DFT results

Task: estimate the BEEF-vdW result for the (110) surface of Zr2VN2 (C2/m) (4.1 Å film).
Answer: density of states within about 0.2 eV of the Fermi energy 0.644 states/eV per atom